DFT results

B diffusion along the Σ = 5 symmetrical [001] tilt boundary on the (210) plane in body-centred cubic Mo by GGA-PBEsol (remark: the same calculation in r2SCAN missed its lab check; may depend on the cell's width) => relative energy of interstitial B, referenced to the most stable B state there 0.06 eV